Computed values

| compound | system | theory | remark | Rice-Wang change in work of separation per solute atom, solute at its most stable site on either fracture surface (negative if embrittling) [eV] |
|---|---|---|---|---|
| In segregated at the Σ3 (111)[1-10] symmetric tilt grain boundary in fcc Cu | one impurity atom per 0.66 nm² | RPBE | only its sign in r2SCAN was checked against measurements | -1.04 |
| Zn at a Σ = 7 (321)[-111] symmetric tilt boundary in BCC Mo | one impurity atom per 0.93 nm² | DFT-PBEsol | only its sign in r2SCAN was checked against measurements | -0.75 |